Computed values

Crystal	Symmetry	System	Method	Remark	Result
zincblende zinc selenide	F-43m, cubic	defect pair of aluminum substituting for zinc and a vacancy on the zinc sublattice, charge -1, Cs symmetry, atom: the defect's Al, with 4 Se as neighbours	r²SCAN	-	on-site IFC along the stiffest principal axis (rest of the lattice fixed) 12.1 eV/Å²; self-force constant along the middle principal axis with the rest of the lattice frozen 9.39 eV/Å²; self-force constant along the softest principal axis with the rest of the lattice frozen 9.35 eV/Å²
tantalum nitride (TaN)	P-6m2, hexagonal	(10-10) cleavage with Cu replacing Ta atoms at the fracture plane, WC-type structure, 2.95 Cu per nm² or 1 per 4 primitive cells of the plane, neutral cell, cut between atomic planes 1.70 Å apart, with N outermost on one side and Ta on the other	r²SCAN	r2SCAN probably overstates the clean faces' magnetism	unrelaxed E_sep (opening δ = 0.25 Å) 0.540 J m-2; unrelaxed E_sep (opening δ = 0.45 Å) 1.368 J m-2; unrelaxed E_sep (opening δ = 0.65 Å) 2.233 J m-2; unrelaxed E_sep (opening δ = 0.9 Å) 3.186 J m-2; unrelaxed E_sep (opening δ = 1.4 Å) 4.292 J m-2; unrelaxed E_sep (opening δ = 2.2 Å) 4.711 J m-2
clean α-Al2O3(0001)	-	surface Al atom (bonded to 3 O, and to S of the adsorbate; 0.4 Å above the adsorbate-free surface's top heavy atom) beside adsorbed atomic S, coverage 0.73 per nm²	r2SCAN+rVV10	-	shortest Al–O bond length 1.70 Å; longest Al–O bond length 1.84 Å; bond length between surface Al and adsorbate S 2.20 Å
amorphous In-Ga-Zn-O (In:Ga:Zn = 1:2:1)	-	13 O atoms (those within 4 Å of the defect) at an O vacancy holding one H (charge +1; as H on metal; the missing O was bonded to 1 In, 1 Ga and 1 Zn; nearest metals Zn at 2.0 Å, Ga at 2.0 Å, In at 2.9 Å, Ga at 3.1 Å and Ga at 3.2 Å)	r²SCAN	not checked against measurements; a learned potential made the glass; without the cell's charged background, about 0.2 eV higher per unit of positive charge	average initial-state O 1s BE shift vs. the same atoms in the defect-free cell 0.16 eV
zircon-type ZrSiO4	-	defect pair of lanthanum substituting for zirconium and nitrogen substituting for oxygen, charge 0, spin 1, about Cs symmetry, nucleus: O with 1 Si at 1.60 Å and 2 Zr at 2.14 to 2.27 Å, 2.69 Å from the atom with the most spin, mean of 2 alike	DD-PBE0 on HSE06 geometries	the ground state is unsure; the sign means little, as η is near 1	quadrupolar coupling constant χ of oxygen-17 2.43 MHz
V_N–F complex near the pseudomorphic Al0.25Ga0.75N/GaN(0001) interface	-	1.6 Å into the Al0.25Ga0.75N from interface 2, the N face, (000-1), of GaN against Al0.25Ga0.75N	r²SCAN	one site in one model; a metastable level in HSE06; the same calculation in HSE06 missed its lab check	energy of the +2/+1 transition level relative to the valence-band edge of GaN 2.16 eV; energy of the +1/0 transition level relative to the valence-band edge of GaN 1.77 eV
diamond (Fd-3m) with Sb_C defects at a concentration of 1.4×10²¹ cm⁻³ (site fraction 0.781%)	-	periodic array of neutral dopants, at the undoped r2SCAN lattice, no spin-orbit coupling	LAK on r2SCAN geometries	not checked against measurements	ε_F − ε_c for the undoped host with a jellium background at matched electron concentration 0.264 eV
SiH(NMe2)3 adsorbed on bare wurtzite ZnO(10-10)	-	coverage 0.75 per nm², reacted: split into SiC6H18N3 (on O and Zn) and H (on Zn), 1 Si-H bond opened	HSE06-D3//r2SCAN+rVV10	not checked against measurements; other products may be lower	energy of reactive adsorption from the gas phase, negative for exothermic adsorption -2.81 eV
wurtzite aluminum nitride	-	defect pair of beryllium substituting for aluminum and hafnium substituting for aluminum, charge +1, C1 symmetry, atom: the defect's Be, with 3 N as neighbours	PBEsol at r2SCAN's lattice	-	highest single-atom vibrational wavenumber with all other atoms frozen 672 cm⁻¹
amorphous In-Ga-Zn-O (In:Ga:Zn = 4:2:3)	-	In atom (neighbours O at 2.11, 2.11, 2.19 and 2.29 Å; nearest metal Zn at 3.28 Å; 2.32 Å from the defect) with the most spin in its sphere at an O vacancy holding one H (charge 0; as H on metal; the missing O was bonded to 3 In; nearest metals In at 2.1 Å, In at 2.2 Å, In at 2.3 Å, Ga at 3.0 Å and Zn at 3.4 Å)	LAK on r2SCAN geometries	not checked against measurements; a learned potential made the glass; it may ionize in a larger cell; the isotropic part lacks core polarization; this form is never the stable one in HSE06	isotropic ¹¹⁵In HFCC 6044 MHz; ¹¹⁵In hyperfine interaction along the principal axis of weakest coupling 5984 MHz; ¹¹⁵In A-tensor principal value (middle by absolute value) 6005 MHz; ¹¹⁵In hyperfine interaction along the principal axis of strongest coupling 6145 MHz
gaseous MoCpH(CO)	-	name: carbonyl(cyclopentadienyl)hydridomolybdenum	binary-encounter-Bethe (BEB) theory on G0W0 levels//ωB97X-D3(BJ)	not checked against measurements	electron-impact ionization rate constant (Maxwellian EEDF, T_e = 2 eV) 1.8e-15 m³/s; electron-impact ionization rate constant (Maxwellian EEDF, T_e = 3 eV) 9.5e-15 m³/s; electron-impact ionization rate constant (Maxwellian EEDF, T_e = 5 eV) 4.4e-14 m³/s; electron-impact ionization rate constant (Maxwellian EEDF, T_e = 10 eV) 1.9e-13 m³/s
a-In2O3	-	reaction In-O + NH3 → In-NH2 + H-O of one molecule with one In-O bond, at one 2.1 Å bond picked for a low transition state, with the attacked In bonded to 5 O, and the leaving O to 4 In at angles of 109°, 122° and 123° to the bond	r2SCAN+rVV10	this method missed its lab check on reaction energies; a learned potential made the glass; other bonds change too; the search is unsure in glasses with a metal; includes a lasting rearrangement of the glass	overall reaction energy from the free gas molecule and guest-free glass to the product (negative if downhill) 0.61 eV